DFT results

[HSE06 hybrid DFT] 87R-carborundum [No. 160], (0001) biaxial strain, ε = +1.6%: theoretical E_g^dir = 4.080 eV, total energy per atom referenced to zero strain = 10.00 meV per atom, mean in-plane stress σ_∥ (positive = tensile) = 9.445 GPa [measured: unstrained SiC (cubic, F-43m): smallest direct gap = 6.0 eV (300 K)]
[HSE06 hybrid DFT] Ag2HfSeO6 [No. 225] (remark: doubtful: two programs disagree under PBEsol): ΔE_f = -1.24 eV per atom
[revM06] InScN2 [No. 187] (remark: doubtful: it includes the strain energy of another functional's geometry): ΔE relative to the P-3m1 ordered structure (50% unlike pairs) = 21.82 meV per atom
[HSE06+D3] C16H4F6P2S2 [No. 2]: theoretical E_g^dir = 2.492 eV, hole conductivity effective mass (directional harmonic mean) = 2.624 m_e
[r2SCAN meta-GGA] Ca6VSO7 [No. 216] (remark: doubtful: the average over energy may be far from the value at the Fermi level itself, and can even change the other way): D(E) averaged from about 0.4 eV below to about 0.4 eV above E_F = 0.275 states/eV per atom
[r2SCAN meta-GGA] GaB4P5 [No. 160], (0001) biaxial strain, ε = -1.5%: strain along the (0001) plane normal = 0.541 %
[r²SCAN+D3(BJ)] RbCl2 [No. 139], (110) biaxial strain, ε = +3%: electron effective mass = 1.51 m_e
[HSE06 hybrid DFT] Ga2AlAs3 [No. 22]: theoretical E_g = 0.00 eV